Calculations on the band of the bend of OH bonded to Si (mixed with the Si-O stretch of OH bonded to Si; 3 modes per cell) at the reacting site after the step O-H* + HfCl4 → O-HfCl3* + HCl on (101)-oriented alpha-cristobalite SiO2 with 4.9 Q3 Si-OH surface sites per nm² (cell covering 1.6 square nanometres) with GGA-PBEsol (remark: not checked against measurements; the product may have lower forms; less sure, as it couples to atoms that were held; rough, from few k-points) yield a per-cell infrared absorption intensity summed over x and y in the surface plane of 470 km/mol.
Calculations on perovskite SrTiO3 with 3 Hf for Ti in 8 formula units (one quasi-random cell, stress-free, space group P1, pseudocubic axes a ≤ b ≤ c, single domain at 0 K and fixed strain) with LDA (remark: the same calculation in r2SCAN+rVV10 missed its lab check; seems to include a switch that may be irreversible; the cell is polar, so this may be a frozen ferroelectric's response; omits the quantum motion that keeps real SrTiO3 non-polar) yield a dielectric constant along b between fields of ±1 MV/cm of 170, a ΔP_b at 1 MV/cm (stiffer polarity) of 6.14 μC/cm², a stored energy density at 1 MV/cm along the b axis for the stiffer field polarity of 2.80 J/cm³, an induced polarization ΔP at E = 1 MV/cm in the more polarizable sense of b of 23.78 μC/cm² and a stored energy density ∫E dP from 0 to 1 MV/cm along b, on the softer side of the P–E curve of 5.64 J/cm³.
Calculations on Ga on Hf's site in HfZrO4 (space group Pc) (polar orthorhombic phase, Hf and Zr in alternate (001) planes, charge -1, atom: Hf with 7 O at 2.03 to 2.28 Å, 3.7 Å from the defect) with PBEsol ΔSCF on r2SCAN geometries (remark: such values missed their lab check, which had only other elements; the frozen core may make Hf's shifts 10 to 20% too large) yield a Hf 4f core-level binding energy shift from the defect-free crystal of -0.33 eV.
With LAK + Boltzmann transport with a constant mean free path, we obtain for CrGa4 (space group Im-3m) (r2SCAN structure) (remark: the same calculation in r2SCAN missed its lab check; the mean Hall coefficient's sign depends on the scattering that is assumed; may not be converged) a weak-field ordinary Hall coefficient at 295 K of 57.5 ×10⁻¹⁰ m³/C.
Calculations on an As-on-O substitution (As_O) in cubic perovskite strontium titanium trioxide with r2SCAN with HSE06 band edges (remark: this method missed its lab check on levels) yield a ZPL energy for hole capture by the -1 charge state of 2.45 eV, an E_rel (h⁺ capture at q = -1) of 0.73 eV, an average phonon energy for hole capture in charge state -1 of 67 meV, a lower bound on the Huang–Rhys factor S for hole capture in charge state -1 of 11.0, a classical barrier for nonradiative hole capture in charge state -1 of 1.01 eV and a PL FWHM (300 K, hole capture, initial charge -1) of 0.56 eV.
Calculations on an unsupported 8-cation-layer (110) slab cleaved from ferroelectric o-HfO2 (Pca21) (bulk P along [001], NH3 surface density of 1 per 36 Å² on each of the two faces) with r2SCAN+rVV10 (remark: not checked against measurements) yield a surface stress along the 5.04 Å cell edge (tensile positive) of -2.16 N/m, an in-plane surface stress normal to the 5.04 Å lattice vector (positive = tensile) of 0.74 N/m and an unsigned shear surface stress along the cell's 5.04 Å side of 0.04 N/m.
Calculations on a W-on-Ga substitution (W_Ga) in InGaZnO4 (indium gallium zinc oxide) (space group P2/m, monoclinic) (cation-ordered structure, total magnetic moment 0 μB for q = +3 and 1 μB for q = +2) with HSE yield a mass-weighted atomic displacement between the relaxed +3 and +2 charge states of 2.42 amu^½ Å and a maximum displacement of any atom between the q = +3 and q = +2 geometries of 0.08 Å.
With r²SCAN, we obtain for Cl interstitial migration in diamond (carbon) (path: the lowest for long-range travel, charge -1) (remark: a change of spin could lower the barrier; it may have changed its form; this method missed its lab check) a minimum hopping barrier among orientations at ε_biaxial = -2% in the (001) plane of 2.867 eV and a migration energy at -1% strain under uniaxial stress along [110], most favorable orientation of 2.632 eV.
With ωB97M-V//ωB97X-D3(BJ), we obtain for gaseous PtF6 (name: platinum hexafluoride) (remark: not checked against measurements; far from the other functionals; includes a large, rough spin-orbit shift; probably too low, as the hole spreads too widely) an ionisation energy (vertical) of 14.07 eV.
Calculations on an O atom (bonded to 1 In, 1 Ga and 1 Zn at 1.83 to 2.09 Å) in amorphous indium gallium zinc oxide with an atomic ratio of In:Ga:Zn = 1:3:2 (sample 3, generated by quenching, no defect introduced) with HSE06 on r2SCAN geometries (remark: such values missed their lab check; a learned potential made the glass) yield a nuclear quadrupole coupling constant C_Q of ¹⁷O of 5.47 MHz.
Calculations on the gas-phase DEA reaction InOF + e⁻ → InF⁻ + O with ωB97M-V//ωB97X-D3(BJ) (remark: not checked against measurements) yield a 0 K thermochemical threshold energy of 1.70 eV.
With B2GP-PLYP-D3(BJ)//ωB97X-D3(BJ), we obtain for the gas-phase ion-pair dissociation e⁻ + WCl3(NH2) → WCl2(NH2)⁺ + Cl⁻ + e⁻ (remark: not checked against measurements; a ground state's spin is unsure) a 0 K thermochemical threshold energy of 7.90 eV.
With optB88-vdW//rev-vdW-DF2, we obtain for the surface reaction Rh(C2H5)Cl2(ads) + H(ads) → RhCl2(ads) + C2H6(ads) on Al/Rh-terminated RhAl(110) (remark: this method puts whole depositions too far uphill) a ΔE_r (each adsorbed species calculated separately) of -0.47 eV.
With r2SCAN+rVV10, we obtain for the etch step (*N)2SiF2 + CHF3(g) → (*N)SiF3 + *N(CHF2) (CHF3 breaking the Si-N back bond; once the site has reacted with 1 HF) on amorphous Si3N4 with 4.3 × 10¹⁴ F/cm² and 4.3 × 10¹⁴ NH/cm² (Si site with initial bond lengths Si-F 1.58, 1.58 Å and Si-N 1.72, 1.74 Å, breaking the 1.72 Å bond, 1.16 nm² cell) (remark: its edge-sharing tetrahedra may be unusually reactive; one patch of a glass that a learned potential made; one site of one small amorphous model; the surface is metastable, as it has a lower form) a dipole change Δμ per cell along the outward surface normal (adsorbed-product state minus starting surface) of -0.13 e Å.
Calculations on the gas-phase dissociative ionization e⁻ + AlHEt → AlEt + H⁺ + 2 e⁻ with PBE0-D3(BJ)//ωB97X-D3(BJ) (remark: not checked against measurements) yield a 0 K thermochemical threshold energy of 15.69 eV.
Calculations on Pca2_1 Hf0.5Zr0.5O2:(La,Al) with 6.25% La and 6.25% Al on the cation sublattice and 3.12% charge-compensating V_O on the O sublattice (0 GPa, Hf14Zr14La2Al2O62 quasirandom supercell, single configuration, single domain, 1-axis on the long axis, 3-axis on the polarization vector as defined from cubic fluorite) with LDA (remark: not checked against measurements; the polar phase is strongly distorted) yield a piezoelectric modulus d33 of -6.8 pm/V, a piezoelectric modulus d31 of 34.3 pm/V, a piezoelectric modulus d32 of -24.4 pm/V, a piezoelectric modulus d15 of 3.1 pm/V, a piezoelectric modulus d24 of 22.0 pm/V and a thin-film piezoelectric coefficient d33,f along c, substrate-clamped of -4.94 pm/V.
With r2SCAN-D4//PBE0-D3(BJ), we obtain for the gas-phase reaction NH2CH2CH2NH2 → 2 CH2NH2 (remark: not checked against measurements) a ΔH_r(T = 298 K) of 278.4 kJ mol⁻¹.
With rev-vdW-DF2, we obtain for the band of the O-H stretch of OH bonded to two Al (the lower in wavenumber of 2 such; 3 modes per cell) at the reacting site before the step O-H* + MoF6 → O-MoF5* + HF on hydroxylated α-Al2O3(0001) surface with 15.3 bridging OH groups per nm² (cell covering 1.4 square nanometres) an average length of the stretching bonds of 0.972 Å.
With RPBE at r2SCAN's lattice, we obtain for B on Si's site next to F on O's site in HfSiO4 (space group I41/amd) (charge 0, Cs symmetry, local vibrational mode: the highest of 3) (remark: its lab check passed, but had no case like this) a mode frequency (harmonic) of 1208 cm^-1.
With r²SCAN, we obtain for interstitial Rh in 4H-SiC (space group P63mc) (net spin 0 μB at charge +3 and 1 μB at charge +2) (remark: such values missed their lab check) a Franck–Condon shift d_FC in charge state +3, from the geometry of charge state +2 of 0.39 eV, an electron–phonon coupling strength (Huang–Rhys factor) in charge state +3, from the geometry of charge state +2 of 6.1, an accepting-mode phonon energy ħΩ for charge state +3, along the +3/+2 configuration coordinate of 56 meV, a Franck–Condon shift d_FC in charge state +2, from the geometry of charge state +3 of 0.35 eV, an electron–phonon coupling strength (Huang–Rhys factor) in charge state +2, from the geometry of charge state +3 of 5.8 and an accepting-mode phonon energy ħΩ for charge state +2, along the +3/+2 configuration coordinate of 52 meV.
With ωB97M-V//ωB97X-D3(BJ), we obtain for gaseous Sn(dmamp)⁻ (rearranged, anion of: (1-dimethylamino-2-methyl-2-propoxo)tin) a GS spin multiplicity of 3.
With rev-vdW-DF2, we obtain for surface decomposition of CH2CH* to CH2C* + H* on the Si termination of CoSi2(111) (remark: this method missed its lab check) a barrier height from the adsorbed reactant to the transition state of 1.20 eV.
With harmonic transition-state theory on optB88-vdW//rev-vdW-DF2, we obtain for *RhCl(CO)2 → *Rh(CO)2 + *Cl on Rh(111) predosed with chlorine to 6.0 atoms nm⁻² (1.01 nm² of surface per periodic cell) (remark: the same calculation in rev-vdW-DF2 missed its lab check on clean surfaces' barriers; an adsorbed state may be short-lived; no saddle, and the path may rise further; may be too fast, as any rise to the separated fragments isn't counted) a 200 °C forward rate constant, log10(k/s⁻¹) of -10.0, a 300 °C forward rate constant, log10(k/s⁻¹) of -6.1 and a 400 °C forward rate constant, log10(k/s⁻¹) of -3.3.
With LAK, we obtain for Pt3Si (space group Pnma) (r2SCAN structure, axes c < a < b) a ballistic conductance per unit area across the (001) plane of 0.257 ×10¹⁵ S/m², a ballistic conductance per unit area across the (100) plane of 0.235 ×10¹⁵ S/m², a ballistic conductance per unit area across the (010) plane of 0.297 ×10¹⁵ S/m², a ballistic conductance per unit area across the (110) plane of 0.261 ×10¹⁵ S/m², a ballistic conductance per unit area across the (101) plane of 0.247 ×10¹⁵ S/m² and a ballistic conductance per unit area across the (011) plane of 0.272 ×10¹⁵ S/m².